DFT results

hexagonal C2 Mo1 N4 Zr5 (P-6m2) by DFT (LDA) (remark: doubtful: it includes the strain energy of another functional's geometry) -> E_form -1.38 eV per atom